Simulation summary

SOGGA gives RuCo2Ni2Al5 in Amm2 a calculated band gap of 0.00 eV.

r2SCAN+SOC gives indium on the magnesium site in Ba2SrMg in P4/mmm, No. 123 (site fraction 1/8) a density of states within about 0.4 eV of the Fermi level of 1.156 states/eV per atom.

TASK predicts that a neutral Ga vacancy (site 1 of 2) in Zn3Ga2Se6 in R3 (44-atom cell) (remark: doubtful: the moment doesn't fit the electron count, so bands are partly filled on this k-mesh) has a net spin moment of the cell of 2.75 μB and a largest spin moment on one atom of 0.269 μB.

PET-OMat-S (machine-learned potential) gives Ru4NiAl3Ge2 in C2/m a bulk modulus of 194 GPa.